DFT results

| Crystal | Symmetry | System | Method | Mean outward NN displacement Δr around the defect [Å] | Largest displacement magnitude among host-lattice atoms [Å] |
|---|---|---|---|---|---|
| Mg3Zn4S6Se | P1 | neutral Mg vacancy (site 1 of 3), 28-atom cell | DFT-PBEsol | -0.031 | 0.181 |
| trigonal C₂GeSi₃ | P3m1 | neutral point defect V_Ge, simulation box of 24 atoms | DFT-PBEsol | -0.100 | 2.195 |